Na4Au3Al in R3m, element: Al; r2SCAN, with a core hole; mean Al 2p3/2 binding energy with a core hole: 72.40 eV; range of the Al 2p3/2 binding energies over the sites: 0.00 eV
Hf2Al3C4 in P63/mmc, element: Al; r2SCAN, with a core hole; mean Al 2p3/2 binding energy with a core hole: 73.15 eV; range of the Al 2p3/2 binding energies over the sites: 0.05 eV